{"formula": "BaLa5S8 (barium lanthanum sulfide)", "sg": "I-4", "xc": "DFT (LDA)", "DOS near EF (about ±0.4 eV) [states/eV per atom]": 0.637}
{"formula": "Ca2BiI (calcium bismuth iodide)", "sg": "R-3m", "xc": "GW (G0W0@HSE06)", "theoretical VBM–CBM gap [eV]": 2.02}